We ran r²SCAN on Ir at the Σ9 (114)[1-10] symmetric tilt grain boundary in bcc Mo (substituting for Mo 2.1 Å from the boundary plane, one solute atom per 0.84 nm²) (remark: this method missed its lab check) and found that its energy change on moving the solute from a substitutional site in bulk Mo to the segregation site is -0.75 eV.